Compound, Symmetry, Functional, Bulk modulus [GPa]
La2Pd3Ge, "R-3m, no. 166", DFT-PBEsol, 116